Calculated properties

Crystal; Space group; Case; Theory; Remark; Result
a shorted capacitor of wurtzite GaN (0001) between Zr-ended ZrN(111) electrodes; -; 8 cation planes thick, rock-salt ZrN strained to fit the film, abrupt single-domain model, at the interface that the polarization points away from; r²SCAN+rVV10; not checked against measurements; "areal density of contacts from the film's N to the electrode's Zr 34.2 per nm²; shortest length of contacts from the film's N to the electrode's Zr 2.50 Å; mean length of contacts from the film's N to the electrode's Zr 2.51 Å; areal density of contacts from the film's Ga to the electrode's Zr 34.2 per nm²; shortest length of contacts from the film's Ga to the electrode's Zr 3.06 Å; mean length of contacts from the film's Ga to the electrode's Zr 3.07 Å"
Si(100) (2×1) surface with two H per dimer, one on each dimer atom; -; reaction Si-H* + B2H6 → Si-B2H5* + H2 (ligand exchange on a hydrogen-ended surface), slab model with a 1.18 nm² lateral cell; r²SCAN+rVV10; -; zero-point correction to the adsorption energy before reaction 0.04 eV
CuAl2; I4/mcm; vacancy-mediated hafnium diffusion, substituting for Al, as a complex with a vacant Al site; optB86b-vdW on r²SCAN geometries; not checked against measurements; solute-vacancy binding energy (positive if they attract) 1.01 eV
low-density amorphous InGaZnO4 (4.75 g/cm³); -; "In atom (with a share of the trapped electrons; neighbours O at 2.12, 2.18 and 2.18 Å; nearest metal Zn at 2.49 Å; 4.74 Å from the defect) at interstitial H (charge -1; as a hydroxyl; nearest metals Zn at 2.4 Å, In at 2.7 Å, In at 2.8 Å, Zn at 2.9 Å and In at 2.9 Å)"; r²SCAN ΔSCF; "not checked against measurements; a learned potential made the glass; metals trap two of the electrons, and in HSE06 such forms are almost never as stable as charge +1; includes a lasting rearrangement of the glass; without the cell's charged background, about 0.2 eV higher per unit of positive charge"; core-level In 3d binding-energy shift (relative to its element's mean in the defect-free film) -0.39 eV